According to optB88-vdW, Mg2V2O7 [C2/m] (remark: doubtful) has an effective mass of electrons of 2.23 mₑ.

According to DFT (r2SCAN), Fr2NaTl3Cl6 [Amm2, orthorhombic] has an effective mass of electrons of 0.57 mₑ.

At the DFT (r2SCAN) level, Al4InNPAs3 [Cm] shows an effective mass of electrons of 0.16 mₑ.

At the AM05 level, CaAlNO [Pmc21, orthorhombic] shows an effective mass of electrons of 0.37 mₑ.

According to DFT (r2SCAN), MgLu2SiO6 [R-3, rhombohedral] has an effective mass of electrons of 0.43 mₑ.

At the vdW-DF3-opt2 level, NaBaAs [P4/nmm, tetragonal] shows an effective mass of electrons of 0.29 mₑ.

At the mBJ level, RbK2TeH [P4/mmm] shows an effective mass of electrons of 0.54 mₑ.

According to GLLB-SC, B6As5N [P31m, trigonal] has an effective mass of electrons of 0.32 mₑ.

According to r2SCAN+D3(BJ), RhScAl2S6 [R-3, rhombohedral] has an effective mass of electrons of 1.01 mₑ.

At the r2SCAN+D3(BJ)-ATM level, Rb2Ga2Br5Cl [P1, triclinic] shows an effective mass of electrons of 0.77 mₑ.

According to DFT (PBEsol), Cs2SiCl5Br [I4mm, tetragonal] has an effective mass of electrons of 0.61 mₑ.

According to mBJ, OsRuFe2P8 [C2/m, monoclinic] has an effective mass of electrons of 1.20 mₑ.

At the DFT (PBEsol) level, Ga4AlP4As [Imm2, orthorhombic] (remark: doubtful) shows an effective mass of electrons of 0.32 mₑ.

At the mBJ level, KTl2AlF6 [Fm-3m, cubic] shows an effective mass of electrons of 0.63 mₑ.

At the r2SCAN+D3(BJ) level, CaCdVO4 [Cm, monoclinic] shows an effective mass of electrons of 2.56 mₑ.

According to r2SCAN+rVV10, Sb2S2Se [R-3m, rhombohedral] has an effective mass of electrons of 0.20 mₑ.